Simulation summary

Calculations on PrNiGe3 (Cmmm, no. 65) with r2SCAN yield a states at the Fermi level of 0.27 per eV per atom. With r2SCAN, we obtain for MnPdAu4 (C2/m, no. 12) a states at the Fermi level of 0.32 per eV per atom. With r2SCAN, we obtain for Ta2IrPd (P4/mmm, no. 123) a states at the Fermi level of 0.69 per eV per atom. Calculations on Ti2FeRh5 (Pbam, no. 55) with r2SCAN yield a states at the Fermi level of 0.62 per eV per atom. With r2SCAN, we obtain for Y4Ga2Ge5 (P2/m) a states at the Fermi level of 0.25 per eV per atom. With r2SCAN, we obtain for Li2US3 (C2/m, no. 12) a states at the Fermi level of 0.17 per eV per atom. Calculations on Rh5Sn (C2/m) with r2SCAN yield a states at the Fermi level of 1.25 per eV per atom. With r2SCAN, we obtain for Sc3CoSn (P63/mmc, no. 194) a states at the Fermi level of 0.27 per eV per atom. With r2SCAN, we obtain for BiSc2MoO8 (Cmmm, no. 65) a states at the Fermi level of 0.14 per eV per atom. Calculations on Sr2Ag3Zn5 (Ibam, no. 72) with r2SCAN yield a states at the Fermi level of 0.43 per eV per atom. Calculations on Mg5GaAl2 (Cmcm, no. 63) with r2SCAN yield a states at the Fermi level of 0.41 per eV per atom. Calculations on ScMg5Rh6 (Cmmm, no. 65) with r2SCAN yield a states at the Fermi level of 0.42 per eV per atom. Calculations on Ba7Sr2 (P-62m, no. 189) with r2SCAN yield a states at the Fermi level of 1.01 per eV per atom. Calculations on La2Au7Al3 (P2/m) with r2SCAN yield a states at the Fermi level of 0.44 per eV per atom. Calculations on Pd12Ag3Sb (P4/mmm, no. 123) with r2SCAN yield a states at the Fermi level of 0.97 per eV per atom. Calculations on Y2CoCu (P21/m, no. 11) with r2SCAN yield a states at the Fermi level of 0.71 per eV per atom. With r2SCAN, we obtain for Ca2AgGe (Fm-3m, no. 225) a states at the Fermi level of 0.49 per eV per atom. With r2SCAN, we obtain for Ca3Ni6P5 (Pmmn, no. 59) a states at the Fermi level of 0.62 per eV per atom. With r2SCAN, we obtain for LaCoSb2 (P4/nmm) a states at the Fermi level of 0.42 per eV per atom. Calculations on CaAuGa2Al (Imm2, no. 44) with r2SCAN yield a states at the Fermi level of 0.32 per eV per atom. Calculations on NiCr15O24 (R3, no. 146) with r²SCAN+U yield a states at the Fermi level of 0.26 per eV per atom. Calculations on Y3Pt4Ga2 (C2/m) with r2SCAN yield a states at the Fermi level of 0.64 per eV per atom. With r2SCAN, we obtain for TiPd (P4/mmm, no. 123) a states at the Fermi level of 0.82 per eV per atom. Calculations on BaIr4Bi12 (Im-3, no. 204) with r²SCAN+rVV10 yield a states at the Fermi level of 0.41 per eV per atom.